Compound, System, Theory, Remark, Oxygen–oxygen bond length [angstrom], Highest harmonic wavenumber of the defect with the host atoms frozen [cm⁻¹], Mean atoms-in-molecules (AIM) charge of that oxygen [e]
an interstitial O2 molecule in amorphous InGaZnO4 of low density (5.53 g/cm³), "charge 0, as a triplet O2 molecule, with O bonded to no metal, and O bonded to Zn at 2.38 Å", DFT-r2SCAN, a learned potential made the glass, 1.217, 1488, -0.08